Calculated properties

Formula; Symmetry; System; Functional; Result
orthorhombic BeZn8As6; Cmm2; -; r²SCAN; V/N 18.8 Å³/atom
orthorhombic KInSe2; Pbca; -; r²SCAN; E_f -1.08 eV/atom
monoclinic Ca2NiTiO5; P21/m; -; r2SCAN+rVV10; magnetization M 0.00 Bohr magnetons per atom
cubic LiPd2Si; Fm-3m; spin-orbit: if heavy; r²SCAN; "logarithmic moment ω_log of the Eliashberg spectral function at the r2SCAN level, after any spin-orbit correction 13.6 meV; r2SCAN London penetration depth λ_L in the clean limit, including any SOC correction 31 nm; intrinsic coherence length ξ_0 (r²SCAN, SOC-corrected where applicable) 767 nm; r2SCAN pairing gap variation over the Fermi surface, with spin-orbit correction if any 71 %; λ_ep⟨(ħω)²⟩ in r²SCAN, including any correction for spin–orbit coupling 192 meV²"
monoclinic Y3SbTe6; C2/m; -; r2SCAN, of the electrons alone, at long wavelengths; "double refraction 0.088; index of refraction 3.297"
cubic NiMn3N4; Pm-3m; -; r²SCAN; "ρ 6.49 g/cm3; decomposition energy ΔE_d (compound minus competing phases) 87 meV/atom; energy of cohesion 4.54 eV/atom; N(E_F) 0.28 per eV per atom"
tetragonal ordered Mg0.5Zn0.5S; I-42d; -; DD-r2SCANH with spin-orbit coupling; lowest direct band-to-band transition energy minus band gap in DD-r2SCANH 0.00 eV
tetragonal Li2Mg7H8Te4; I-4; -; r²SCAN; V/N 19.9 Å³/atom
tetragonal Mn5FeAs4; P-4m2; -; r²SCAN; V/N 19.9 Å³/atom
TiMo2; P-3m1; (10-11) surface; r2SCAN+rVV10; electron work function 3.96 eV
tetragonal ordered Mg0.5Zn0.5In2GeN4; P-4; -; r2SCANh; "theoretical E_g^SOC 1.62 eV; ρ 6.29 g/cm3; decomposition energy ΔE_d (compound minus competing phases) 38 meV/atom"
rhombohedral NdScTe2; R-3m; -; r²SCAN; "ρ 6.43 g/cm3; decomposition energy ΔE_d (compound minus competing phases) 47 meV/atom; N(E_F) 0.65 per eV per atom"